DFT results

At the r2SCAN meta-GGA level, Cu5F8 (space group C2/m, No. 12) shows a log-log slope of magnetic moment versus volume of 0.04 and a bulk modulus −V(∂P/∂V) of 8.6 GPa. According to r2SCAN meta-GGA, Cr16SiC4 (space group C2/m) has a log-log slope of magnetic moment versus volume of 5.07 and a bulk modulus −V(∂P/∂V) of 121 GPa. According to r2SCAN meta-GGA, Ag2MnSbS4 (space group Pmn21) has a log-log slope of magnetic moment versus volume of 0.79. At the r2SCAN meta-GGA level, Co2NiPtN (space group P4/mmm, No. 123) shows a log-log slope of magnetic moment versus volume of 0.48 and a bulk modulus −V(∂P/∂V) of 225 GPa. According to r2SCAN meta-GGA, CrCo (space group Pm-3m) has a log-log slope of magnetic moment versus volume of 0.30 and a bulk modulus −V(∂P/∂V) of 232 GPa. According to r2SCAN meta-GGA, Ti4FeRh (space group P4/mmm, No. 123) has a log-log slope of magnetic moment versus volume of 19.4 and a bulk modulus −V(∂P/∂V) of 140 GPa. At the r2SCAN meta-GGA level, Ti2V2Ni (space group I4/mmm, No. 139) shows a log-log slope of magnetic moment versus volume of 16.1 and a bulk modulus −V(∂P/∂V) of 113 GPa. At the r2SCAN meta-GGA level, Ti2TaMn3 (space group P4/mmm, No. 123) shows a log-log slope of magnetic moment versus volume of 2.33. At the r2SCAN meta-GGA level, TaFeCo (space group Imma, No. 74) shows a log-log slope of magnetic moment versus volume of 1.30. At the r2SCAN+U level, MgMnP2O7 (space group P-1) shows a log-log slope of magnetic moment versus volume of -0.02.